Relaxed structures from a DFT study of the reaction O-H* + O-AlMe(OiPr)* → (O)2Al(OiPr)* + CH4 (later ligand exchange; following O-H* + AlMe2(OiPr) → O-AlMe(OiPr)* + CH4; the grafted Al is bonded to one O and one OH of the surface) on amorphous Ta2O5 with 4.7 OH per nm²

They can include metastable forms and reference structures, such as a clean host or a free molecule. Learned potentials proposed many of the starting structures, and made any amorphous part.

A slab (AlC4H21O67Ta24), relaxed in r2SCAN+rVV10 with the first 49 atoms held:
117
Lattice="11.1278 0 0 -0.443 11.4116 0 0 0 30" pbc="T T F"
H 3.724 9.519 6
H 2.882 7.387 6.176
O 2.842 9.295 6.318
O 2.924 6.495 6.567
H 0.595 9.244 6.573
H 1.854 0.684 7.546
O 0.745 9.534 7.479
H 6.773 5.905 7.679
O 9.882 7.999 7.74
O 7.698 6.181 7.752
O 4.599 10.292 7.785
O 2.536 0.328 8.125
O 4.84 5.154 8.054
Ta 2.679 9.712 8.248
Ta 3.183 6.081 8.387
O 7.596 0.341 8.471
O 9.711 10.951 8.577
H 5.228 4.592 8.747
O 1.61 5.16 8.701
O 10.525 2.332 8.774
O 10.202 5.142 8.752
Ta 9.133 6.652 8.841
O 3.209 7.957 8.753
Ta 5.841 0.005 9.033
O 1.934 2.64 8.963
Ta 10.502 9.309 9.037
O 4.866 1.625 9.154
Ta 9.224 1.087 9.33
Ta 0.372 3.85 9.551
O 7.918 2.576 9.663
O 1.227 9.526 9.707
Ta 3.028 1.444 9.814
O 8.508 8.423 9.819
O 3.427 10.754 9.916
O -0.254 7.551 10.128
O 3.652 5.792 10.381
O 8.093 5.994 10.474
O 5.946 4.169 10.618
O 5.814 10.594 10.649
Ta 7.89 4.029 10.814
O 9.86 3.814 10.904
O 9.649 0.663 11.041
O 5.704 8.032 10.97
O 10.435 9.963 11.014
O 1.763 1.004 11.234
O 3.557 2.826 11.165
O 1.224 3.877 11.188
Ta 7.494 7.897 11.373
O 2.809 8.551 11.393
Ta 4.323 4.611 11.551
Ta 0.793 8.412 11.57
Ta 4.359 9.534 11.555
Ta -0.227 11.399 12.234
O 1.279 6.783 12.468
O 7.718 9.38 12.486
O 3.779 11.168 12.522
O -0.038 2.029 12.554
O 8.001 3.519 12.591
Ta 1.951 2.718 12.712
O 10.231 8.072 12.743
O 0.989 9.986 12.718
O 5.374 5.524 12.861
Ta 10.034 3.577 12.993
O 2.919 4.603 12.958
O 9.99 5.416 12.976
O 7.718 6.8 12.98
O 4.874 8.999 13.322
O 3.587 2.27 13.651
O 9.664 11.109 13.692
O 1.624 0.877 13.783
O 0.797 3.906 13.857
Ta 3.474 0.378 14.087
Ta 1.747 5.811 14.084
Ta 9.649 6.973 14.098
Ta 8.18 10.12 14.209
Ta 6.513 5.916 14.299
O 6.618 11.139 14.294
O 2.999 7.186 14.441
O 9.396 3.137 14.748
O 2.862 10.019 14.939
O 0.138 6.593 14.953
O 8.667 8.441 14.976
Ta 4.102 8.605 15.011
O 8.33 5.63 15.133
O 6.259 4.247 15.23
O 5.686 7.23 15.194
O 4.763 0.745 15.504
O 2.396 5.157 15.825
Ta 7.955 3.668 15.853
Ta 6.453 0.208 16.159
O 7.333 1.929 16.168
H 2.067 4.34 16.21
O 7.968 10.685 16.221
O 5.28 9.642 16.288
H 3.373 6.914 16.952
O 3.712 7.821 16.962
H 8.307 10.166 16.955
H 7.433 7.493 17.357
O 8.445 4.183 17.592
H 2.549 10.367 17.566
Al 5.151 8.578 17.779
O 6.311 0.173 18.024
H 8.362 5.073 17.954
H 6.353 6.39 18.213
C 6.691 7.433 18.16
H 3.585 0.35 18.485
C 2.605 10.813 18.561
H 5.416 10.915 18.62
H 1.588 11.021 18.898
H 7.177 7.667 19.11
O 4.634 9.583 19.1
C 3.307 9.883 19.54
H 2.744 8.941 19.592
H 4.396 0.011 20.895
C 3.394 10.485 20.93
H 2.399 10.691 21.327
H 3.908 9.805 21.609

A slab (AlC3H17O67Ta24), relaxed in r2SCAN+rVV10 with the first 49 atoms held:
112
Lattice="11.1278 0 0 -0.443 11.4116 0 0 0 30" pbc="T T F"
H 3.724 9.519 6
H 2.882 7.387 6.176
O 2.842 9.295 6.318
O 2.924 6.495 6.567
H 0.595 9.244 6.573
H 1.854 0.684 7.546
O 0.745 9.534 7.479
H 6.773 5.905 7.679
O 9.882 7.999 7.74
O 7.698 6.181 7.752
O 4.599 10.292 7.785
O 2.536 0.328 8.125
O 4.84 5.154 8.054
Ta 2.679 9.712 8.248
Ta 3.183 6.081 8.387
O 7.596 0.341 8.471
O 9.711 10.951 8.577
H 5.228 4.592 8.747
O 1.61 5.16 8.701
O 10.525 2.332 8.774
O 10.202 5.142 8.752
Ta 9.133 6.652 8.841
O 3.209 7.957 8.753
Ta 5.841 0.005 9.033
O 1.934 2.64 8.963
Ta 10.502 9.309 9.037
O 4.866 1.625 9.154
Ta 9.224 1.087 9.33
Ta 0.372 3.85 9.551
O 7.918 2.576 9.663
O 1.227 9.526 9.707
Ta 3.028 1.444 9.814
O 8.508 8.423 9.819
O 3.427 10.754 9.916
O -0.254 7.551 10.128
O 3.652 5.792 10.381
O 8.093 5.994 10.474
O 5.946 4.169 10.618
O 5.814 10.594 10.649
Ta 7.89 4.029 10.814
O 9.86 3.814 10.904
O 9.649 0.663 11.041
O 5.704 8.032 10.97
O 10.435 9.963 11.014
O 1.763 1.004 11.234
O 3.557 2.826 11.165
O 1.224 3.877 11.188
Ta 7.494 7.897 11.373
O 2.809 8.551 11.393
Ta 4.329 4.605 11.54
Ta 0.814 8.463 11.528
Ta 4.386 9.504 11.636
Ta 0.239 0.011 12.214
O 1.224 6.709 12.303
O -0.046 2.043 12.549
O 7.734 9.395 12.464
O 3.797 11.205 12.533
O 8.014 3.518 12.586
Ta 1.937 2.744 12.723
O 1.017 10.007 12.698
O 5.412 5.502 12.847
O 10.276 8.091 12.775
O 2.929 4.637 12.938
Ta 10.046 3.603 12.982
O 9.94 5.443 12.979
O 7.685 6.839 13.024
O 4.818 8.94 13.36
O 3.558 2.349 13.713
O 9.745 11.101 13.702
O 1.635 0.914 13.753
O 0.804 3.947 13.846
Ta 1.762 5.949 13.911
Ta 3.497 0.436 14.08
Ta 9.656 7 14.112
O 2.906 7.334 14.241
Ta 8.226 10.163 14.169
O 6.799 11.362 14.205
Ta 6.505 5.865 14.317
O 9.418 3.121 14.738
O 0.177 6.58 14.927
O 8.654 8.456 14.967
O 6.32 4.133 15.072
O 2.776 10.174 15.069
O 8.305 5.654 15.177
Ta 3.976 8.748 15.217
O 4.847 0.829 15.425
O 5.361 6.837 15.397
O 2.819 5.231 15.705
Ta 8.003 3.625 15.853
H 2.805 4.286 15.894
O 5.427 9.74 15.927
Ta 6.499 0.178 16.059
O 8.037 10.699 16.174
O 7.379 1.94 16.288
Al 4.071 6.194 16.591
H 4.219 2.96 16.682
O 3.483 7.825 16.779
H 8.278 10.067 16.856
O 8.549 4.185 17.57
C 3.997 3.048 17.75
H 8.733 5.099 17.804
O 4.85 5.324 17.799
H 2.953 3.345 17.899
O 6.302 0.056 17.96
H 4.13 2.055 18.184
H 5.961 3.689 18.282
C 4.93 4.053 18.407
H 5.574 10.692 18.448
C 4.656 4.187 19.895
H 3.631 4.526 20.06
H 5.334 4.916 20.339
H 4.793 3.23 20.4

A slab (AlC3H17O67Ta24), relaxed in r2SCAN+rVV10 with the first 49 atoms held:
112
Lattice="11.1278 0 0 -0.443 11.4116 0 0 0 30" pbc="T T F"
H 3.724 9.519 6
H 2.882 7.387 6.176
O 2.842 9.295 6.318
O 2.924 6.495 6.567
H 0.595 9.244 6.573
H 1.854 0.684 7.546
O 0.745 9.534 7.479
H 6.773 5.905 7.679
O 9.882 7.999 7.74
O 7.698 6.181 7.752
O 4.599 10.292 7.785
O 2.536 0.328 8.125
O 4.84 5.154 8.054
Ta 2.679 9.712 8.248
Ta 3.183 6.081 8.387
O 7.596 0.341 8.471
O 9.711 10.951 8.577
H 5.228 4.592 8.747
O 1.61 5.16 8.701
O 10.525 2.332 8.774
O 10.202 5.142 8.752
Ta 9.133 6.652 8.841
O 3.209 7.957 8.753
Ta 5.841 0.005 9.033
O 1.934 2.64 8.963
Ta 10.502 9.309 9.037
O 4.866 1.625 9.154
Ta 9.224 1.087 9.33
Ta 0.372 3.85 9.551
O 7.918 2.576 9.663
O 1.227 9.526 9.707
Ta 3.028 1.444 9.814
O 8.508 8.423 9.819
O 3.427 10.754 9.916
O -0.254 7.551 10.128
O 3.652 5.792 10.381
O 8.093 5.994 10.474
O 5.946 4.169 10.618
O 5.814 10.594 10.649
Ta 7.89 4.029 10.814
O 9.86 3.814 10.904
O 9.649 0.663 11.041
O 5.704 8.032 10.97
O 10.435 9.963 11.014
O 1.763 1.004 11.234
O 3.557 2.826 11.165
O 1.224 3.877 11.188
Ta 7.494 7.897 11.373
O 2.809 8.551 11.393
Ta 4.33 4.606 11.539
Ta 0.814 8.462 11.528
Ta 4.386 9.505 11.64
Ta 0.238 0.008 12.217
O 1.227 6.705 12.296
O -0.045 2.041 12.549
O 7.73 9.394 12.467
O 3.801 11.204 12.545
O 8.014 3.519 12.585
Ta 1.938 2.741 12.72
O 1.015 10.004 12.699
O 5.409 5.51 12.844
O 10.28 8.087 12.775
O 2.928 4.634 12.932
Ta 10.047 3.601 12.981
O 9.943 5.441 12.984
O 7.691 6.838 13.022
O 4.815 8.934 13.364
O 3.556 2.352 13.721
O 9.737 11.101 13.7
O 1.638 0.91 13.753
O 0.805 3.944 13.842
Ta 1.763 5.947 13.905
Ta 3.499 0.44 14.092
Ta 9.66 6.999 14.115
O 2.904 7.332 14.242
Ta 8.218 10.164 14.173
O 6.783 11.356 14.212
Ta 6.513 5.861 14.311
O 9.419 3.114 14.736
O 0.184 6.579 14.928
O 8.656 8.458 14.966
O 6.333 4.124 15.052
O 2.776 10.171 15.072
O 8.307 5.655 15.176
Ta 3.977 8.746 15.22
O 5.38 6.833 15.404
O 4.831 0.841 15.454
H 2.942 4.232 15.737
O 2.858 5.19 15.667
Ta 8.008 3.627 15.852
O 5.417 9.744 15.934
Ta 6.493 0.187 16.069
O 8.032 10.701 16.175
O 7.379 1.94 16.287
Al 4.083 6.176 16.568
O 3.485 7.8 16.773
H 8.279 10.076 16.861
H 4.346 3.234 17.421
O 8.598 4.174 17.555
O 4.844 5.212 17.742
H 8.637 5.079 17.875
O 6.315 0.046 17.968
C 4.428 3.952 18.257
H 2.308 4.443 18.253
H 5.596 10.681 18.458
H 6.451 3.34 18.724
C 3.073 4.074 18.94
C 5.483 3.436 19.216
H 2.741 3.107 19.324
H 5.206 2.453 19.601
H 3.146 4.772 19.777
H 5.588 4.129 20.055

A slab (AlC3H17O67Ta24), relaxed in r2SCAN+rVV10 with the first 49 atoms held:
112
Lattice="11.1278 0 0 -0.443 11.4116 0 0 0 30" pbc="T T F"
H 3.724 9.519 6
H 2.882 7.387 6.176
O 2.842 9.295 6.318
O 2.924 6.495 6.567
H 0.595 9.244 6.573
H 1.854 0.684 7.546
O 0.745 9.534 7.479
H 6.773 5.905 7.679
O 9.882 7.999 7.74
O 7.698 6.181 7.752
O 4.599 10.292 7.785
O 2.536 0.328 8.125
O 4.84 5.154 8.054
Ta 2.679 9.712 8.248
Ta 3.183 6.081 8.387
O 7.596 0.341 8.471
O 9.711 10.951 8.577
H 5.228 4.592 8.747
O 1.61 5.16 8.701
O 10.525 2.332 8.774
O 10.202 5.142 8.752
Ta 9.133 6.652 8.841
O 3.209 7.957 8.753
Ta 5.841 0.005 9.033
O 1.934 2.64 8.963
Ta 10.502 9.309 9.037
O 4.866 1.625 9.154
Ta 9.224 1.087 9.33
Ta 0.372 3.85 9.551
O 7.918 2.576 9.663
O 1.227 9.526 9.707
Ta 3.028 1.444 9.814
O 8.508 8.423 9.819
O 3.427 10.754 9.916
O -0.254 7.551 10.128
O 3.652 5.792 10.381
O 8.093 5.994 10.474
O 5.946 4.169 10.618
O 5.814 10.594 10.649
Ta 7.89 4.029 10.814
O 9.86 3.814 10.904
O 9.649 0.663 11.041
O 5.704 8.032 10.97
O 10.435 9.963 11.014
O 1.763 1.004 11.234
O 3.557 2.826 11.165
O 1.224 3.877 11.188
Ta 7.494 7.897 11.373
O 2.809 8.551 11.393
Ta 4.33 4.607 11.539
Ta 0.815 8.461 11.529
Ta 4.386 9.507 11.638
Ta 0.238 0.01 12.215
O 1.228 6.702 12.3
O 7.736 9.393 12.464
O 3.801 11.209 12.54
O -0.048 2.043 12.551
O 8.013 3.516 12.586
Ta 1.935 2.744 12.72
O 1.017 10.005 12.697
O 5.408 5.522 12.837
O 10.285 8.087 12.781
O 2.931 4.634 12.936
Ta 10.042 3.601 12.99
O 9.94 5.441 12.983
O 7.693 6.84 13.021
O 4.814 8.941 13.362
O 1.638 0.912 13.75
O 3.553 2.357 13.725
O 9.742 11.102 13.702
O 0.805 3.946 13.842
Ta 1.768 5.947 13.908
Ta 3.5 0.444 14.088
Ta 9.664 6.996 14.118
O 2.901 7.341 14.234
Ta 8.225 10.16 14.171
O 6.784 11.346 14.206
Ta 6.51 5.871 14.306
O 9.418 3.139 14.75
O 0.187 6.572 14.931
O 6.32 4.127 15.033
O 8.658 8.454 14.965
O 2.768 10.179 15.07
O 8.298 5.66 15.178
Ta 3.967 8.752 15.215
O 4.834 0.839 15.449
O 5.378 6.848 15.394
H 3.035 4.24 15.698
O 2.893 5.193 15.677
Ta 7.981 3.63 15.851
O 5.411 9.74 15.935
Ta 6.494 0.178 16.061
O 8.034 10.694 16.172
O 7.386 1.929 16.264
Al 4.104 6.197 16.577
O 3.465 7.809 16.766
H 8.276 10.066 16.857
O 8.478 4.186 17.582
H 4.362 2.729 17.708
O 4.968 5.329 17.747
H 8.5 5.1 17.875
O 6.332 0.044 17.964
H 5.974 2.95 18.4
H 2.483 4.385 18.386
H 5.6 10.679 18.446
C 4.908 3.084 18.588
C 4.586 4.541 18.862
C 3.118 4.749 19.2
H 4.637 2.451 19.435
H 2.904 5.809 19.36
H 5.189 4.878 19.716
H 2.84 4.206 20.106

A slab (AlC3H17O67Ta24), relaxed in r2SCAN+rVV10 with the first 49 atoms held:
112
Lattice="11.1278 0 0 -0.443 11.4116 0 0 0 30" pbc="T T F"
H 3.724 9.519 6
H 2.882 7.387 6.176
O 2.842 9.295 6.318
O 2.924 6.495 6.567
H 0.595 9.244 6.573
H 1.854 0.684 7.546
O 0.745 9.534 7.479
H 6.773 5.905 7.679
O 9.882 7.999 7.74
O 7.698 6.181 7.752
O 4.599 10.292 7.785
O 2.536 0.328 8.125
O 4.84 5.154 8.054
Ta 2.679 9.712 8.248
Ta 3.183 6.081 8.387
O 7.596 0.341 8.471
O 9.711 10.951 8.577
H 5.228 4.592 8.747
O 1.61 5.16 8.701
O 10.525 2.332 8.774
O 10.202 5.142 8.752
Ta 9.133 6.652 8.841
O 3.209 7.957 8.753
Ta 5.841 0.005 9.033
O 1.934 2.64 8.963
Ta 10.502 9.309 9.037
O 4.866 1.625 9.154
Ta 9.224 1.087 9.33
Ta 0.372 3.85 9.551
O 7.918 2.576 9.663
O 1.227 9.526 9.707
Ta 3.028 1.444 9.814
O 8.508 8.423 9.819
O 3.427 10.754 9.916
O -0.254 7.551 10.128
O 3.652 5.792 10.381
O 8.093 5.994 10.474
O 5.946 4.169 10.618
O 5.814 10.594 10.649
Ta 7.89 4.029 10.814
O 9.86 3.814 10.904
O 9.649 0.663 11.041
O 5.704 8.032 10.97
O 10.435 9.963 11.014
O 1.763 1.004 11.234
O 3.557 2.826 11.165
O 1.224 3.877 11.188
Ta 7.494 7.897 11.373
O 2.809 8.551 11.393
Ta 4.329 4.605 11.54
Ta 0.814 8.462 11.528
Ta 4.386 9.505 11.636
Ta 0.239 0.011 12.214
O 1.225 6.708 12.303
O -0.047 2.044 12.549
O 7.733 9.395 12.465
O 3.797 11.206 12.533
O 8.013 3.516 12.586
Ta 1.936 2.745 12.723
O 1.017 10.007 12.697
O 5.411 5.508 12.844
O 10.278 8.09 12.776
O 2.929 4.637 12.938
Ta 10.044 3.602 12.985
O 9.939 5.441 12.981
O 7.687 6.839 13.023
O 4.817 8.941 13.361
O 3.556 2.35 13.716
O 9.745 11.1 13.702
O 1.635 0.914 13.751
O 0.804 3.947 13.846
Ta 1.763 5.949 13.911
Ta 3.497 0.437 14.081
Ta 9.657 6.999 14.114
O 2.903 7.337 14.24
Ta 8.226 10.163 14.17
O 6.798 11.361 14.206
Ta 6.506 5.868 14.314
O 9.417 3.126 14.743
O 0.179 6.579 14.928
O 8.655 8.456 14.967
O 6.319 4.132 15.059
O 2.775 10.175 15.069
O 8.302 5.656 15.177
Ta 3.975 8.748 15.217
O 4.846 0.828 15.426
O 5.364 6.842 15.394
O 2.835 5.224 15.699
Ta 7.995 3.628 15.854
H 2.856 4.273 15.853
O 5.425 9.74 15.929
Ta 6.499 0.177 16.06
O 8.038 10.7 16.174
O 7.373 1.942 16.288
Al 4.08 6.194 16.587
H 4.325 2.94 16.724
O 3.481 7.821 16.777
H 8.28 10.069 16.857
O 8.517 4.192 17.576
C 4.023 3.053 17.769
H 2.966 3.337 17.828
H 8.679 5.108 17.817
O 4.889 5.323 17.777
O 6.307 0.054 17.962
H 4.133 2.075 18.241
H 5.584 10.688 18.45
H 5.925 3.721 18.471
C 4.89 4.09 18.466
C 4.455 4.313 19.904
H 3.421 4.667 19.933
H 5.087 5.063 20.38
H 4.521 3.386 20.477

A slab (AlC3H17O67Ta24), relaxed in r2SCAN+rVV10 with the first 49 atoms held:
112
Lattice="11.1278 0 0 -0.443 11.4116 0 0 0 30" pbc="T T F"
H 3.724 9.519 6
H 2.882 7.387 6.176
O 2.842 9.295 6.318
O 2.924 6.495 6.567
H 0.595 9.244 6.573
H 1.854 0.684 7.546
O 0.745 9.534 7.479
H 6.773 5.905 7.679
O 9.882 7.999 7.74
O 7.698 6.181 7.752
O 4.599 10.292 7.785
O 2.536 0.328 8.125
O 4.84 5.154 8.054
Ta 2.679 9.712 8.248
Ta 3.183 6.081 8.387
O 7.596 0.341 8.471
O 9.711 10.951 8.577
H 5.228 4.592 8.747
O 1.61 5.16 8.701
O 10.525 2.332 8.774
O 10.202 5.142 8.752
Ta 9.133 6.652 8.841
O 3.209 7.957 8.753
Ta 5.841 0.005 9.033
O 1.934 2.64 8.963
Ta 10.502 9.309 9.037
O 4.866 1.625 9.154
Ta 9.224 1.087 9.33
Ta 0.372 3.85 9.551
O 7.918 2.576 9.663
O 1.227 9.526 9.707
Ta 3.028 1.444 9.814
O 8.508 8.423 9.819
O 3.427 10.754 9.916
O -0.254 7.551 10.128
O 3.652 5.792 10.381
O 8.093 5.994 10.474
O 5.946 4.169 10.618
O 5.814 10.594 10.649
Ta 7.89 4.029 10.814
O 9.86 3.814 10.904
O 9.649 0.663 11.041
O 5.704 8.032 10.97
O 10.435 9.963 11.014
O 1.763 1.004 11.234
O 3.557 2.826 11.165
O 1.224 3.877 11.188
Ta 7.494 7.897 11.373
O 2.809 8.551 11.393
Ta 4.361 9.523 11.537
Ta 4.314 4.608 11.556
Ta 0.808 8.395 11.578
Ta -0.2 11.395 12.209
O 1.352 6.795 12.524
O 7.7 9.349 12.5
O 3.804 11.164 12.515
O -0.058 2.02 12.55
O 7.989 3.487 12.579
Ta 1.925 2.736 12.714
O 1.032 9.986 12.689
O 10.281 8.051 12.767
O 2.891 4.628 12.933
O 5.357 5.505 12.9
Ta 10.01 3.566 12.983
O 9.925 5.409 12.97
O 7.689 6.792 13.017
O 4.778 8.909 13.311
O 3.558 2.321 13.68
O 9.778 11.056 13.71
O 1.633 0.89 13.759
O 0.744 3.922 13.815
O 7.177 0.021 13.96
Ta 3.488 0.4 14.06
Ta 9.634 6.964 14.097
Ta 1.739 5.8 14.153
Ta 6.475 5.923 14.34
Ta 8.254 10.178 14.252
O 2.814 7.298 14.741
O 9.356 3.131 14.756
O 8.683 8.441 14.946
O 0.103 6.48 14.997
Ta 4.088 8.627 15.034
O 2.917 10.107 15.011
O 6.28 4.232 15.243
O 8.306 5.655 15.192
O 5.546 7.137 15.304
O 4.875 0.823 15.354
H 3.153 4.084 15.572
O 2.583 4.858 15.611
Ta 6.666 0.314 15.749
O 5.625 9.74 15.796
Ta 7.999 3.727 15.904
O 7.999 10.839 16.013
O 7.337 2.005 16.355
O 4.034 8.552 17.237
H 8.11 7.334 17.513
Al 5.64 9.321 17.517
O 8.57 4.215 17.627
H 3.724 7.763 17.687
O 5.75 11.091 17.824
H 8.867 9.662 17.853
H 8.638 5.087 18.029
C 7.927 7.824 18.484
O 6.612 8.345 18.478
H 6.62 0.092 18.577
H 9.967 8.522 18.639
C 8.954 8.93 18.657
H 7.272 6.005 19.465
H 9.016 6.347 19.645
C 8.018 6.793 19.598
H 8.801 9.431 19.617
H 7.828 7.271 20.561
